* H2S adsorbed on Si(100)-(2×1), with one OH and one H on each dimer, and every OH on the same side of the row, coverage 0.85 per nm², intact: r²SCAN+rVV10 (remark: not checked against measurements) adsorption energy (negative if bound) -0.42 eV
* HCl adsorbate on the Si termination of TiSi(210) (axis convention b < c < a): r²SCAN+rVV10//rev-vdW-DF2 (remark: the same calculation in rev-vdW-DF2 missed its lab check) adsorption energy (negative if bound) -0.51 eV
* SiMe3(NMe2) adsorbed on β-Si3N4(0001) with 6.0 OH and 6.0 NH per nm², coverage 0.67 per nm², intact: RPA@PBEsol//r²SCAN+rVV10 (remark: not checked against measurements; the surface is metastable, as it has a lower form) adsorption energy (negative if bound) -0.71 eV
* HfCl4 over fluorinated rutile GeO2(110) bearing F at 5.6 nm⁻² in terminal and 5.6 nm⁻² in bridging sites, coverage 0.93 per nm², intact: RPBE-D3//r²SCAN+rVV10 (remark: not checked against measurements; depends on the slab's thickness) adsorption energy (negative if bound) -0.32 eV
* MeOH adsorbed on TiN(111), with a full layer of O in the places of the next N, coverage 1.08 per nm², intact: r²SCAN+rVV10 (remark: not checked against measurements; an idealized termination) adsorption energy (negative if bound) -0.49 eV
* MoO2Cl2 on Mo(110) with 7.1 preadsorbed NH per nm², 1.12 nm² cell: rev-vdW-DF2 (remark: this method missed its lab check on clean surfaces; the layer rearranges into a higher form than its reference, and a lower one may exist; an adsorbed state may be short-lived; it may split as it lands; the layer has a lower arrangement that the search missed; the search may have missed a lower arrangement of the layer) adsorption energy (negative if bound) -4.44 eV, change in adsorption energy from the clean surface (positive if weaker) 0.55 eV
* NH2 on 4H-SiC(0001) terminated by one OH group per surface Si atom, coverage 1.02 per nm², intact: rev-vdW-DF2//r²SCAN+rVV10 (remark: not checked against measurements; an idealized termination) adsorption energy (negative if bound) -0.36 eV
* CH3N(CH3)CHCH2 adsorbed on the Al/Ni termination of NiAl(110): optB88-vdW//rev-vdW-DF2 (remark: the same calculation in rev-vdW-DF2 missed its lab check) adsorption energy (negative if bound) -0.91 eV, formation energy (against CH4(g), NH3(g) and H2(g)) 3.46 eV
* HfBr4 adsorbed on the Ru(0001)(2×2)-O surface with O in hcp hollows at 1/4 ML, coverage 0.99 per nm², intact: rev-vdW-DF2 (remark: not checked against measurements; partly dissociated, with a bond stretched by over 18%; a bond of the surface opens) adsorption energy (negative if bound) -2.99 eV
* silylating agent trimethylchlorosilane adsorbed on unpassivated copper (100), coverage 0.99 per nm², intact: r²SCAN+rVV10 (remark: this method missed its lab check) adsorption energy (negative if bound) -0.65 eV
* H2O/Mo3Si(110) (Si-terminated): r²SCAN+rVV10//rev-vdW-DF2 (remark: the same calculation in rev-vdW-DF2 missed its lab check) adsorption energy (negative if bound) -0.70 eV
* SiH2(NMe2)2 adsorbed on fluorinated α-Al2O3(0001), with 15.3 bridging F per nm², coverage 0.73 per nm², intact: rev-vdW-DF2//r²SCAN+rVV10 (remark: not checked against measurements) adsorption energy (negative if bound) -0.35 eV